First-principles data

cubic perovskite TlMnCl₃ (Pm3̄m, cubic), oxygen-on-chlorine substitution, 1 in 18; DD-PBE0; calculated largest gap near EF 3.351 eV; calculated occupied-unoccupied gap 3.351 eV; M_tot per cell 1 Bohr magnetons; largest local spin magnetic moment μ_spin 4.537 Bohr magnetons
Ba₂SeTe (R3̄m, rhombohedral), antimony-on-tellurium substitution, 1 in 7; HSE06 hybrid DFT; calculated largest gap near EF 1.459 eV; calculated occupied-unoccupied gap 0.000 eV; M_tot per cell 1 Bohr magnetons; largest local spin magnetic moment μ_spin 0.608 Bohr magnetons
BaPtAs₂O₈ (C2/m, monoclinic), neutral interstitial argon, 36-atom cell; r2SCAN+D3(BJ); calculated largest gap near EF 2.067 eV; calculated occupied-unoccupied gap 2.067 eV
Zn₄SeTe₃ (P3m1, trigonal), aluminum-on-zinc substitution (site 2 of 4), 25% Al; r2SCAN meta-GGA; calculated largest gap near EF 0.345 eV; calculated occupied-unoccupied gap 0.000 eV
BS₂ (P2₁/c, monoclinic); HSE06+D3(BJ); calculated largest gap near EF 3.207 eV; calculated occupied-unoccupied gap 3.207 eV
ZnPo (F4̄3m, cubic), neutral polonium vacancy, 32-atom cell; HSE06 hybrid DFT; calculated largest gap near EF 1.024 eV; calculated occupied-unoccupied gap 1.024 eV
ZrICl (C2/m), Br substituting for Cl, 5.56% Br; rVV10; calculated largest gap near EF 0.510 eV; calculated occupied-unoccupied gap 0.510 eV
Mg₃Cd₂ZnTe₆ (P4̄m2, tetragonal), neutral antisite zinc on the magnesium sublattice (site 2 of 2), 48-atom cell; SCAN+rVV10; calculated largest gap near EF 1.728 eV; calculated occupied-unoccupied gap 1.728 eV
rhombohedral perovskite LaGaO₃, molybdenum-on-gallium substitution, 1 in 8; HSE06 hybrid DFT (remark: doubtful); calculated largest gap near EF 3.143 eV [experiment: undoped LaGaO3 (orthorhombic perovskite, Pnma): band gap 4.4 eV]
TaSe2H (R3m), neutral Se vacancy (site 2 of 2), 28-atom cell; M08-SO; calculated largest gap near EF 3.107 eV; calculated occupied-unoccupied gap 3.107 eV
ScAs₃S₆ (P2₁/m, monoclinic), antimony-on-arsenic substitution (site 3 of 3), 1 in 12; HSE06+D3(BJ); calculated largest gap near EF 1.271 eV; calculated occupied-unoccupied gap 1.271 eV
LaYTl₂S₄ (P2/m, monoclinic); HSE06 hybrid DFT; calculated largest gap near EF 2.251 eV; calculated occupied-unoccupied gap 2.251 eV
Bi₂Al₄O₉ (Pbam, orthorhombic), phosphorus-on-oxygen substitution (site 2 of 4), 1 in 18; HSE06 hybrid DFT (remark: doubtful: a hybrid seldom loses a moment, so this one has probably kept a false state from its start); calculated largest gap near EF 2.020 eV; calculated occupied-unoccupied gap 0.000 eV; M_tot per cell 0.000 Bohr magnetons; largest local spin magnetic moment μ_spin 0.000 Bohr magnetons
ZrSnPtS₆ (P3m1, trigonal); DFT-LDA; calculated largest gap near EF 0.505 eV; calculated occupied-unoccupied gap 0.505 eV
In₇GaSe₅S₃ (P3m1, trigonal); GW (G₀W₀@r2SCAN); calculated largest gap near EF 1.330 eV; calculated occupied-unoccupied gap 1.330 eV
Ba₂SrPbSe₄ (P2/m, monoclinic), neutral barium vacancy (site 2 of 2), 32-atom cell; r2SCAN meta-GGA (remark: doubtful: the moment doesn't fit the electron count, so bands are partly filled on this k-mesh); calculated largest gap near EF 2.452 eV; calculated occupied-unoccupied gap 0.000 eV
LaP₂ (Cc, monoclinic); vdW-DF2; calculated largest gap near EF 0.619 eV; calculated occupied-unoccupied gap 0.619 eV
Cu₆SnWSe₈ (F4̄3m, cubic), palladium-on-copper substitution, 1 in 24; HSE06 hybrid DFT; calculated largest gap near EF 0.591 eV; calculated occupied-unoccupied gap 0.000 eV
CsH (P6̄m2, hexagonal), neutral cesium vacancy, 36-atom cell; HSE06 hybrid DFT (remark: doubtful: the moment doesn't fit the electron count, so bands are partly filled on this k-mesh); calculated largest gap near EF 3.541 eV; calculated occupied-unoccupied gap 0.000 eV; M_tot per cell 0.750 Bohr magnetons; largest local spin magnetic moment μ_spin 0.027 Bohr magnetons [experiment: CsH (Fm-3m): band gap 4.4 eV (at zero pressure)]
ZnAl₂GeN₄ (I4̄2m, tetragonal), bismuth-on-zinc substitution, 1 in 5; r2SCAN+D3(BJ); calculated largest gap near EF 1.750 eV; calculated occupied-unoccupied gap 0.000 eV
Ga₄Al₂PAs₅ (Pm, monoclinic); HSE06 hybrid DFT; calculated largest gap near EF 2.034 eV; calculated occupied-unoccupied gap 2.034 eV
wurtz-stannite Cu₂CdSiS₄, bismuth-on-sulfur substitution (site 1 of 3), 1 in 16; N12-SX (remark: doubtful); calculated largest gap near EF 0.808 eV [experiment: undoped Cu2CdSiS4 (wurtz-stannite, Pmn21): band gap 2.45 eV (300 K, indirect)]
Ba₂Lu₂O₅ (P4/mmm, tetragonal), sulfur-on-oxygen substitution (6-fold site), 1 in 20; DD-PBE0; calculated largest gap near EF 3.849 eV; calculated occupied-unoccupied gap 3.849 eV
Sc₃InAl₄N₈ (Pm, monoclinic), oxygen-on-nitrogen substitution (site 3 of 8), 4.17% O; DD-r2SCANH; calculated largest gap near EF 2.327 eV; calculated occupied-unoccupied gap 1.149 eV; M_tot per cell 0.998 Bohr magnetons; largest local spin magnetic moment μ_spin 0.258 Bohr magnetons